First-principles data

HSE06 on r2SCAN+rVV10 geometries run on substrate-free HfO2 film 6 cation layers thick, cut parallel to the (110) plane of the tetragonal P42/nmc crystal, indexed on a 3.6 × 3.6 × 5.2 Å cell, with 2 HCl taken up on each face per 26 Å² cell (remark: not checked against measurements) finished: energy of the crystal that it was cut from relative to the bulk monoclinic (P21/c) phase = 154.7 meV per cation